Simulation summary

crystal, space group, functional, result
Li3Gd(BO3)2, #14, r²SCAN, rms displacement along one axis at 0 K (Li) 0.081 Å; rms displacement along one axis at 0 K (Gd) 0.031 Å; rms displacement along one axis at 0 K (B) 0.053 Å; rms displacement along one axis at 0 K (O) 0.058 Å
CaGa2Te4, Cccm, r2SCAN+rVV10, rms displacement along one axis at 0 K (Ca) 0.063 Å; rms displacement along one axis at 0 K (Ga) 0.046 Å; rms displacement along one axis at 0 K (Te) 0.041 Å
MgPd2Sn, #225, r²SCAN, rms displacement along one axis at 0 K (Mg) 0.057 Å; rms displacement along one axis at 0 K (Pd) 0.045 Å; rms displacement along one axis at 0 K (Sn) 0.037 Å
SrMgP2O7, P21/c, r²SCAN, rms displacement along one axis at 0 K (Sr) 0.042 Å; rms displacement along one axis at 0 K (Mg) 0.052 Å; rms displacement along one axis at 0 K (P) 0.041 Å; rms displacement along one axis at 0 K (O) 0.059 Å